Simulation summary

Calculations on the volatilization of 2 formula units of crystalline HgI₂ as one Hg₂I₄ molecule (layered structure, space group I41/amd, 8 formula units per primitive cell) with PBE0-D4//rev-vdW-DF2 (remark: the same calculation in rev-vdW-DF2 missed its lab check on differences between like compounds) yield a static sublimation energy (no vibrations) of 166.1 kJ/mol and a sublimation enthalpy at 298 K of 161.0 kJ/mol.

Calculations on an O atom (bonded to 2 Ga at 1.79 to 1.83 Å) in amorphous Ga2O3 (defect-free, quenched sample 5) with r2SCAN with semicore states (remark: such values missed their lab check; a learned potential made the glass) yield a quadrupole coupling C_Q of ¹⁷O of 5.51 MHz.

With RPBE//rev-vdW-DF2, we obtain for the reaction Al(N(CH3)2)2* + RuCl4* → Al(N(CH3)2)2Cl* + RuCl3* on Al/Ru-terminated RuAl(110) (remark: this method puts whole depositions too far uphill) a reaction energy (each species adsorbed separately) of -0.12 eV.

Calculations on a magnesium–vacancy defect pair (Mg_Si–V_O) in alpha-quartz silicon dioxide (net spin 0 μB at charge +2 and 1 μB at charge +1, in a metastable form at charge +1) with DFT-r2SCAN (remark: it has rearranged away from the named sites; an unsure charge correction; one vibration describes it poorly; from an extrapolated curve; such values missed their lab check) yield a Huang Rhys factor (charge +2, from the geometry of charge +1) of 53.

Calculations on a metal-ferroelectric-metal stack of (001)-oriented P4mm BaTiO₃ and Pt(001) electrodes at zero bias (25 cation planes thick, ending in BaO, fcc Pt strained to fit the film, abrupt single-domain model) with r2SCAN+rVV10 (remark: not checked against measurements) yield an out-of-plane polarization in the film's middle as a share of the bulk's of 109 %.

Calculations on Ru(cymene)(chd)(a) → Ru(cyclo[C(CH(CH₂)(CH₃))CHCHC(CH₃)CHCH])(chd)(a) + H(a) on the Ru(101̄5) facet precovered by CO at 5.9 per nm² (1.69 nm² cell, chd: 1,3-cyclohexadiene, cymene: p-cymene) with rev-vdW-DF2 (remark: this method missed its lab check on clean surfaces' barriers; any barrier to entering the layer is left out) yield an energy of the transition state relative to the gas-phase reactant of -3.51 eV.

Calculations on polar orthorhombic (Pca21) HfO2 with Sr on 3.12% of the cation sites and Nb on 6.25% of the cation sites (stress-free, one quasi-random Hf29Nb2SrO64 cell, uniform polarization reversal through the tetragonal structure) with DFT-r2SCAN (remark: not checked against measurements) yield a switching barrier of 63.9 meV per formula unit, an energy of the reversed state relative to the start, with the dopants left in place of -6.3 meV per formula unit and a spontaneous polarization (half the charge switched along c) of 51.7 μC/cm².

Calculations on a C atom (bonded to 3 H and Si; one of 2 alike) of intact adsorbed SiMe2(NMe2)2 on clean (110)-oriented GaAs surface (coverage 0.74 per nm²) with r2SCAN+rVV10 yield a bond length C-H of 1.09 Å, a bond length C-Si of 1.86 Å and a height above the adsorbate-free surface's top heavy atom of 3.4 Å.